First-principles data

Q: What does r²SCAN give for the (01-18) surface of platinum aluminum oxide Pt5Al2O4 [#166]?
A: The work function φ is 5.1 eV.

Q: What does r²SCAN give for the (111) surface of Fe7Ni8Ga [I4/mmm]?
A: The work function φ is 4.8 eV.

Task: estimate the r²SCAN result for the (331) surface of WMo2Tc [Fm-3m].
Answer: work function φ 4.4 eV

Q: What does r²SCAN give for the (10-13) surface of lithium molybdenum nitride LiMoN2 [#194]?
A: The work function φ is 4.8 eV.

Task: estimate the r²SCAN result for the (0001) surface of manganese aluminum carbide MnAl6C4 [#164].
Answer: work function φ 3.5 eV

Task: estimate the PBEsol result for the (10-10) surface of NiAs-type IrSb.
Answer: work function φ 4.8 eV

Task: estimate the r²SCAN result for the (1 1 0) surface of iron nickel silicide Fe2NiSi [#225].
Answer: work function φ 4.8 eV

Task: estimate the PBEsol result for the (3 1 1) surface of Li-Ni-Be compound LiNi2Be [#225] (no spin).
Answer: work function φ 3.2 eV

Task: estimate the r²SCAN result for the (013) surface of Ho2Al [Pnma].
Answer: work function φ 3.6 eV

Q: What does PBEsol give for the (110) surface of YPd3O4 [Pm-3n]?
A: The work function φ is 4.2 eV.

Task: estimate the r²SCAN result for the (110) surface of Co2CdIn5 [Cccm].
Answer: work function φ 4.0 eV

Q: What does r²SCAN give for the (0 0 1) surface of Li-Fe-Ru-Al compound LiFe2Ru6Al3 [#71]?
A: The work function φ is 3.9 eV.

Task: estimate the r²SCAN result for the (101) surface of FeNi [I41/amd].
Answer: work function φ 3.9 eV

Q: What does PBEsol give for the (310) surface of Dy3PbB [Pm-3m]?
A: The work function φ is 3.2 eV.

Task: estimate the r2SCAN+rVV10 result for the (11-26) surface of silver telluride Ag2Te3 [#166].
Answer: work function φ 5.0 eV

Task: estimate the r²SCAN result for the (1 1 0) surface of β-Ta3Ge.
Answer: work function φ 3.7 eV

Q: What does r²SCAN give for the (1 0 1) surface of lithium cobalt boride LiCoB4 [#55]?
A: The work function φ is 4.4 eV.

Q: What does PBEsol give for the (1 1 3) surface of Mg-Pd-Sn compound Mg3Pd6Sn [#123]?
A: The work function φ is 4.2 eV.

Task: estimate the r2SCAN+D4 result for the (001) surface of Ti2Te [P4/nmm].
Answer: work function φ 4.2 eV

Q: What does r²SCAN give for the (0001) surface of yttrium tantalum boride YTaB4 [#191]?
A: The work function φ is 3.5 eV.

Q: What does r²SCAN give for the (20-3) surface of NbMo6N4 [C2/m]?
A: The work function φ is 3.7 eV.

Task: estimate the r²SCAN result for the (01-12) surface of lithium silver fluoride Li3Ag2F4 [#164].
Answer: work function φ 4.9 eV

Task: estimate the r²SCAN result for the (11-20) surface of Cu37Ga9Si6 [R3m].
Answer: work function φ 4.7 eV

Q: What does r²SCAN give for the (111) surface of B2 MgAg [Pm-3m]?
A: The work function φ is 3.8 eV.

Q: What does r²SCAN give for the (1 0 5) surface of barium iridium phosphide BaIr2P2 [#139]?
A: The work function φ is 3.0 eV.

Q: What does r2SCAN+rVV10 give for the (1 0 5) surface of bismuth indium telluride BiIn3Te4 [#139]?
A: The work function φ is 4.3 eV.

Q: What does PBEsol give for the (110) surface of Li2MgGa [F-43m]?
A: The work function φ is 3.9 eV.

Q: What does r²SCAN give for the (1 1 -2) surface of zinc antimonide ZnSb2 [#15]?
A: The work function φ is 4.9 eV.

Q: What does r²SCAN give for the (0001) surface of calcium tin nitride Ca9Sn3N2 [#164]?
A: The work function φ is 3.7 eV.

Task: estimate the r²SCAN result for the (111) surface of Ta2VRh [Fm-3m].
Answer: work function φ 3.6 eV

Task: estimate the r²SCAN result for the (1 0 0) surface of Ba-Pd compound Ba2Pd [#141].
Answer: work function φ 2.3 eV

Task: estimate the r²SCAN result for the (2 1 0) surface of Ba-Cu-Zn compound BaCu2Zn9 [#141].
Answer: work function φ 3.5 eV